When ZrO$_2$:(Ge,Ti) in the polar Pca2₁ phase, on 6.25% and 6.25% of cation sites respectively (σ = 0, Zr$_{28}$Ge$_2$Ti$_2$O$_{64}$ SQS (one configuration), homogeneous P reversal through Pbcm, O anions traversing the metal planes) is calculated with r2SCAN+rVV10 (remark: not checked against measurements; the polar phase is strongly distorted), the energy barrier for polarization reversal is 131.6 meV per formula unit, the end-point energy difference of the switching path (final minus initial) at fixed dopant arrangement is 0.5 meV per formula unit and the spontaneous polarization P$_s$ (half the switched charge along c) is 87.4 μC/cm². We ran r2SCAN on HSE06 geometries on Pt on Al's site in alpha-Al2O3 (R-3c) (charge +2, spin 1/2, about C1 symmetry, nucleus: O with 3 Al at 1.89 to 2.18 Å and 1 Pt at 1.90 Å, 1.9 Å from the atom with the most spin) (remark: in a test radical the isotropic part was over 25% off the all-electron value) and found that its ¹⁷O isotropic hyperfine coupling constant is -36.9 MHz and its anisotropic ¹⁷O hyperfine coupling constant b (A∥ = a + 2b) is -45.1 MHz.